Calculated properties

Compound & Symmetry & System & Theory & Remark & Result \\
\hline
wurtzite ZnO & P63mc & P on Zn's site, charge +3, no free-carrier scattering, 1e20 defects/cm³, averaged over directions & PBEsol (partly with r2SCAN force constants) + T-matrix and Boltzmann transport & the same calculation in r2SCAN missed its lab check on dopants that give free carriers; the defect's scattering is probably a little low & relative reduction in κph (300 K) 52 %; increase in thermal resistivity at room temperature 23 m K/kW \\
sapphire (alumina) & - & hydrogen-oxygen pair (Hᵢ–Oᵢ), charge +1, C1 symmetry, atom: the defect's H, with 1 O as neighbours & r2SCAN meta-GGA & - & on-site force constant along the stiffest axis (all other atoms fixed) 16.6 eV/Å²; intermediate principal value of the onsite force-constant tensor Φii (all other atoms clamped) 9.01 eV/Å²; self-force constant along the softest principal axis with the rest of the lattice frozen 5.12 eV/Å²; harmonic ZPE(H) − ZPE(D) 86 meV \\